At the r²SCAN+rVV10 level, polar Pca2₁ Hf0.5Zr0.5O2 containing Sr on 3.12% of cation sites together with compensating O-site vacancies on 1.56% of O sites (clamped to the polar phase's (111) plane at -1% biaxial strain, in its own lowest orientation, one quasi-random Zr16Hf15SrO63 cell) shows a volume per cation site of 33.38 Å³ and a mean in-plane stress (positive if tensile) of -3.9 GPa.

According to r²SCAN+rVV10, wurtzite Zn0.67Mg0.33O with cerium substituted on 4.17% of cation sites and a compensating cation-vacancy concentration of 4.17% of cation sites (stress-free, one quasi-random Zn28Mg16Ce2O48 cell, lowest unconstrained path found for polarization reversal in 48 formula units) has a volume per cation site (at the transition state) of 23.02 Å³, a c/a ratio (at the transition state) of 1.332 and a calculated band gap (at the transition state) of 1.59 eV.

At the r²SCAN+rVV10 level, polar Pca2₁ Hf0.25Zr0.75O2 containing Sr on 3.12% of cation sites together with compensating O-site vacancies on 1.56% of O sites (stress-free, one quasi-random Zr24Hf7SrO63 cell, uniform polarization reversal with the polar and spacer layers swapping roles) shows a volume per cation site (at the transition state) of 34.08 Å³ and a calculated band gap (at the transition state) of 4.19 eV.

According to r²SCAN+rVV10, polar orthorhombic (Pca21) HfO2 with La on 6.25% of the cation sites and compensating vacancies on 1.56% of the O sites ((001) film at -2% biaxial strain, one quasi-random Hf30La2O63 cell, uniform polarization reversal with the polar and spacer layers swapping roles) has a volume per cation site (at the transition state) of 32.85 Å³ and a calculated band gap (at the transition state) of 4.17 eV.

At the r²SCAN+rVV10 level, zinc blende Zn0.67Mg0.33O with Ga on 8.33% of the cation sites and compensating vacancies on 4.17% of the cation sites (stress-free, one quasi-random Zn26Mg16Ga4O48 cell) shows a volume per cation site of 23.37 Å³.

According to r²SCAN+rVV10, vacancy-compensated Gd-doped Hf0.5Zr0.5O2 in the antipolar Pbca structure, 6.25% Gd on cation sites, 1.56% V_O on O sites (clamped to the polar phase's (001) plane at +2% biaxial strain, in its own lowest orientation, one quasi-random Hf15Zr15Gd2O63 cell) has a volume per cation site of 34.35 Å³ and a mean in-plane stress (positive if tensile) of 6.7 GPa.

At the r²SCAN+rVV10 level, vacancy-compensated Ca-doped HfO2 in the antipolar Pbca structure, 6.25% Ca on cation sites, 3.12% V_O on O sites (clamped to the polar phase's (111) plane at 0% biaxial strain, in its own lowest orientation, one quasi-random Hf30Ca2O62 cell) shows a volume per cation site of 33.34 Å³ and a mean in-plane stress (positive if tensile) of 1.0 GPa.

According to r²SCAN+rVV10, wurtzite AlN with Mg on 16.7% of the cation sites and Zr on 16.7% of the cation sites ((0001) film at -2% biaxial strain, one quasi-random Al32Mg8Zr8N48 cell, lowest unconstrained path found for polarization reversal in 48 formula units) has a volume per cation site (at the transition state) of 23.01 Å³, a c/a ratio (at the transition state) of 1.656 and a calculated band gap (at the transition state) of 2.42 eV.

According to r²SCAN+rVV10, t-HfO2 (space group P42/nmc) with 1.56% of the anion sites occupied by S (stress-free, Hf32O63S cell) (remark: the tetragonal cell is distorted, and is tetragonal only on average) has a volume per cation site of 33.90 Å³.

At the r²SCAN+rVV10 level, polar orthorhombic (Pca21) Hf0.5Zr0.5O2 with La on 12.5% of the cation sites and W on 6.25% of the cation sites (stress-free, one quasi-random Hf13Zr13La4W2O64 cell, uniform polarization reversal with oxygen crossing the cation planes, through Pbcm) shows a volume per cation site (at the transition state) of 34.30 Å³ and a calculated band gap (at the transition state) of 2.49 eV.

According to r²SCAN+rVV10, NaCl-type AlN with 25% Mg and 8.33% W substitution on the cation sublattice (stress-free, one quasi-random Al32Mg12W4N48 cell) has a volume per cation site of 17.71 Å³.

According to r²SCAN+rVV10, NaCl-type AlN with 4.17% Ca and 4.17% Ge substitution on the cation sublattice (stress-free, one quasi-random Al44Ca2Ge2N48 cell) has a volume per cation site of 16.98 Å³.

At the r²SCAN+rVV10 level, Ge-substituted Pca2₁ Hf0.25Zr0.75O2, 3.12% of cation sites (stress-free, one quasi-random Zr24Hf7GeO64 cell, uniform polarization reversal with the polar and spacer layers swapping roles) (remark: another path to the same state is lower) shows a volume per cation site (at the transition state) of 35.88 Å³ and a calculated band gap (at the transition state) of 4.68 eV.

According to r²SCAN+rVV10, polar Pca2₁ HfO2 containing Ho on 12.5% of cation sites together with compensating O-site vacancies on 3.12% of O sites (stress-free, one quasi-random Hf28Ho4O62 cell) has a volume per cation site of 33.86 Å³ and a mean polar displacement of the anions from their fluorite sites of 0.243 Å.